DFT results

Compound; Space group; Functional; Result
NiRh2Zn; Cm; DFT-r2SCAN; volume 12.8 Å³/atom
C2H12B2N2; P21/c; r2SCAN+rVV10; "mean Bader basin volume (C) 9.8 Å³; mean Bader basin volume (H) 6.7 Å³; mean Bader basin volume (B) 2.6 Å³; mean Bader basin volume (N) 11.4 Å³"
Ba2LuS3Br; P4/nmm; r2SCAN+rVV10; formation energy -2.44 eV/atom
Ca3NiGe3; C2/m; DFT-r2SCAN; "colour CIELAB (L*) 71; colour CIELAB (a*) 0.00; colour CIELAB (b*) -2; colour CIELAB (C*) 2"
Mg2SbSe; R-3m; DFT-r2SCAN; "reflectance (450 nm) 23 %; reflectance (550 nm) 43 %; reflectance (633 nm) 50 %; reflectance (650 nm) 50 %"
La2Pd3Zn4Al; P-4m2; DFT-r2SCAN; "width of hyperbolic range 0.00 eV; mean interband ε2 from 800 to 2500 nm 44"
BaZn2In2; I4/mmm; DFT-r2SCAN; "width of hyperbolic range 0.00 eV; mean interband ε2 from 800 to 2500 nm 22"
Na2TlHgCl6; R3; r2SCAN+rVV10; "mean Bader charge (Na) 0.89 e; mean Bader charge (Tl) 1.04 e; mean Bader charge (Hg) 0.95 e; mean Bader charge (Cl) -0.63 e"
CsCuBe2F8; R-3; DFT-r2SCAN; net magnetic moment 0.17 μB/atom
Fr2KZnF6; Fm-3m; DFT-r2SCAN; "reflectance (450 nm) 16 %; reflectance (550 nm) 16 %; reflectance (633 nm) 8 %; reflectance (650 nm) 8 %"
Sr2Au4Al3Ge; P-4m2; DFT-r2SCAN; states at Fermi level with spin-orbit coupling 0.37 per eV per atom
La2NiCu3; Pmm2; DFT-r2SCAN; "mean Bader charge (La) 1.42 e; mean Bader charge (Ni) -0.82 e; mean Bader charge (Cu) -0.67 e"